Computed values

According to DD-RSH-CAM, a Br dopant on an O site in tungsten(VI) oxide (P21/c) (site 4e (2 × W, mean bond length 1.97 Å)) (remark: this charge state isn't settled) has a Br–W nearest-neighbour bond length for charge 0 of 2.50 Å and a magnitude of the Br displacement from its lattice site for defect charge 0 of 0.80 Å.